Simulation summary

r2SCAN+U run on PbFeO4 [No. 13] finished: band gap pressure coefficient = 7.4 meV/GPa, calculated change in band gap per unit volumetric strain = -1.09 eV, calculated dE_g^dir/d ln V = -1.81 eV, normalized volume derivative of the magnetic moment, (V/M)(dM/dV) = 0.31, B = 148 GPa
r2SCAN run on Ag2PdF6 [No. 136] finished: band gap pressure coefficient = -31.9 meV/GPa, calculated change in band gap per unit volumetric strain = 1.88 eV, calculated dE_g^dir/d ln V = 1.66 eV, B = 59.1 GPa
r2SCAN run on Sc(BF4)3 [No. 176] finished: band gap pressure coefficient = 83.3 meV/GPa, calculated change in band gap per unit volumetric strain = -1.82 eV, calculated dE_g^dir/d ln V = -1.78 eV, B = 21.9 GPa
r2SCAN+rVV10 run on Sr6Te5Se [No. 12] finished: band gap pressure coefficient = -66.2 meV/GPa, calculated change in band gap per unit volumetric strain = 2.51 eV, calculated dE_g^dir/d ln V = 1.71 eV, B = 37.9 GPa
r2SCAN+U run on Tutton salt Rb2Mn(SO4)2·6H2O finished: band gap pressure coefficient = 4.0 meV/GPa, calculated change in band gap per unit volumetric strain = -0.10 eV, calculated dE_g^dir/d ln V = -0.18 eV, normalized volume derivative of the magnetic moment, (V/M)(dM/dV) = 0.00, B = 24.8 GPa
r2SCAN run on Nb2Rh2InSb [I-42d] finished: band gap pressure coefficient = -0.7 meV/GPa, calculated change in band gap per unit volumetric strain = 0.11 eV, calculated dE_g^dir/d ln V = 0.11 eV, B = 167 GPa
r2SCAN run on BaMg(SeO4)2 [No. 148] finished: band gap pressure coefficient = 25.9 meV/GPa, calculated change in band gap per unit volumetric strain = -1.29 eV, calculated dE_g^dir/d ln V = -1.06 eV, B = 49.7 GPa
r2SCAN+U+rVV10 run on Cs3W2Cl9 [P63/mmc] finished: band gap pressure coefficient = -109 meV/GPa, calculated change in band gap per unit volumetric strain = 1.77 eV, calculated dE_g^dir/d ln V = 0.88 eV, normalized volume derivative of the magnetic moment, (V/M)(dM/dV) = 0.15, B = 16.2 GPa
r2SCAN+rVV10 run on RbTlSiSe2S [No. 12] finished: band gap pressure coefficient = -100 meV/GPa, calculated change in band gap per unit volumetric strain = 1.79 eV, calculated dE_g^dir/d ln V = 2.44 eV, B = 17.9 GPa
r2SCAN+rVV10 run on MnP2S6 [No. 5] finished: band gap pressure coefficient = 46.2 meV/GPa, calculated change in band gap per unit volumetric strain = -1.07 eV, calculated dE_g^dir/d ln V = -0.86 eV, normalized volume derivative of the magnetic moment, (V/M)(dM/dV) = 0.40, B = 23.1 GPa
r2SCAN+rVV10 run on C10H20N2O6 [No. 14] finished: band gap pressure coefficient = -68.1 meV/GPa, calculated change in band gap per unit volumetric strain = 0.84 eV, calculated dE_g^dir/d ln V = 0.80 eV, B = 12.4 GPa
r2SCAN run on K3ErV2O8 [No. 164] (remark: 4f levels left out) finished: band gap pressure coefficient = 8.4 meV/GPa, calculated change in band gap per unit volumetric strain = -0.42 eV, calculated dE_g^dir/d ln V = -0.41 eV, B = 50.2 GPa